Computed values

BiS$_2$ in C2/m, No. 12 | HSE06+D3 | mean bond length at the Bi site for 5-fold coordination 2.778 Å
BiSbO$_3$ in P2$_1$, No. 4 | DFT-PBEsol | mean bond length at the Bi site for 5-fold coordination 2.347 Å | mean bond length at the Sb site for 5-fold coordination 2.251 Å